DFT results

## CdPt2Ca2 [#71]
PBEsol + Boltzmann transport results
remark: the same calculation in r2SCAN missed its lab check
phonon-limited resistivity at 373 K (along a): 10.9 μΩ cm
phonon-limited resistivity at 373 K (along b): 13.6 μΩ cm
phonon-limited resistivity at 373 K (along c): 17.1 μΩ cm
phonon-limited resistivity at 373 K (averaged over directions): 13.4 μΩ cm

## monoclinic CoGe [#12]
r²SCAN + Boltzmann transport results
remark: this method missed its lab check
phonon-limited resistivity at 373 K (xx, along a): 65.4 μΩ cm
phonon-limited resistivity at 373 K (yy, along b): 8.00 μΩ cm
phonon-limited resistivity at 373 K (zz): 47.0 μΩ cm
phonon-limited resistivity at 373 K (xz): 0.877 μΩ cm
phonon-limited resistivity at 373 K (averaged over directions): 18.6 μΩ cm

## tetragonal WB
r²SCAN + spin-orbit coupling + Boltzmann transport results
remark: the same calculation in r2SCAN missed its lab check
phonon-limited resistivity at 373 K (along a): 19.1 μΩ cm
phonon-limited resistivity at 373 K (along c): 27.3 μΩ cm
phonon-limited resistivity at 373 K (averaged over directions): 21.3 μΩ cm